First-principles data

crystal; functional; result
TiGe2 on 4H-SiC(000-1); r2SCAN; interface energy 1.30 J/m²
InP(001)/CuZn interface; r2SCAN; interface energy 0.86 J/m²
β-Ga2O3(001)/Zr6FeAl2 interface; r2SCAN; interface energy -2.74 J/m²
Si(001)/Zr3Si2 interface, with N segregation; r2SCAN; interface energy 0.24 J/m²
Cu/V; r2SCAN; "interface energy 0.60 J/m²; work of separation 3.613 J/m²"
CdS(000-1)/Cd interface; r2SCAN; interface energy 0.30 J/m²
GaN(000-1)/NbGa3 interface; r2SCAN; interface energy 1.26 J/m²
Si(111)/Y5Si3 interface, with Cl segregation; r2SCAN; interface energy -0.50 J/m²
AuCu on AlGaN2(10-10); r2SCAN; interface energy 1.93 J/m²
diamond(110)/ErS interface; r2SCAN; interface energy 3.90 J/m²
ZnO(0001)/PtZn interface; r2SCAN; interface energy 1.41 J/m²
NbSi2 on α-Ga2O3(0001); r2SCAN; interface energy -0.28 J/m²